First-principles data

- ZrPtSi2 in Pmc21, #26, neutral platinum-site vacancy, 32-atom cell, from the pure elements: PET-MAD-S 1.6 (machine-learned potential) ΔEf 2.60 eV
- WRu2IrO8 in Cmmm, #65, neutral oxygen-site vacancy (next to 2 Ru and 1 W), 24-atom cell, from the pure elements: DFT (PBEsol) ΔEf 4.35 eV
- ordered Hf0.5Ti0.5O2(0 1 0) surface in Pc, #7, 14.8 Å film: HSEsol CBM depth below vacuum 3.86 eV
- Li2PdH4 in I4/mmm, neutral H interstitial, 28-atom cell: rev-vdW-DF2 calculated widest DOS gap near the Fermi level EF 1.088 eV, calculated electronic gap between occupied and empty levels 0.000 eV